Computed values

Ag2Ta3 (#69) by r2SCAN+SOC → volume 18 Å³ per atom
GaIn2AsP2 (#8) by PET-OMat-S (machine-learned potential) → volume 24 Å³ per atom
BiLa3O3 (#12) by MACE-MPA-0 (machine-learned potential) → enthalpy of formation -2.9 eV per atom
La2MgZnN (P4/mmm), at 4.5 GPa by r2SCAN meta-GGA → volume 21 Å³ per atom
SnNb5 (#65) by DFT-LDA → density of states N(E) averaged over approximately EF ± 0.2 eV 0.894 states/eV per atom
HgMgTe2 (#122) by EV93 → average electron effective mass 0.13 m₀
Ba4PI2Br3 (#8) by DFT-LDA → average electron effective mass 0.47 m₀
ZrRuCoSi2 (I-4m2) by SevenNet-0 (machine-learned potential) → elastic constant C44 46.36 GPa, isotropic Poisson ratio (VRH) 0.374, longitudinal wave speed cL in a polycrystal 5.932 km s⁻¹, isotropic aggregate VS 2.661 km s⁻¹, elastic-constant Debye temperature TD 364.9 K